Simulation summary

## HgAg2SiTe4 in I-4
hybrid DFT (HSE06) results
calculated E_gap: 1.2 eV

## Ti3GeO8 in Immm
hybrid DFT (HSE06) results
calculated E_gap: 3.1 eV

## VRb2O3 in Cmcm
r2SCAN+U results
calculated E_gap: 1.9 eV

## Be4Te3Se in P-4m2
an optimally tuned hybrid with spin-orbit coupling results
calculated E_gap: 2.8 eV

## IrSb6O12 in R-3
DFT (r2SCAN) results
calculated E_gap: 0.5 eV

## TiNiF6 in R-3
DFT (r2SCAN) results
calculated E_gap: 2.7 eV

## Ga3AsTeSe2 in Cm
hybrid DFT (HSE06) results
calculated E_gap: 1.5 eV

## Sn3PbO8 in P3_221
hybrid DFT (HSE06) results
calculated E_gap: 2.6 eV

## SrBON in R-3c
hybrid DFT (HSE06) results
calculated E_gap: 4.8 eV

## Hg2ZnSe2S in Cmc21
hybrid DFT (HSE06) results
calculated E_gap: 0.8 eV

## Tm2Au2In in P4/mbm
DFT (r2SCAN) results
remark: 4f levels left out
calculated E_gap: 0.0 eV

## YLiB in Cmcm
DFT (r2SCAN) results
calculated E_gap: 0.0 eV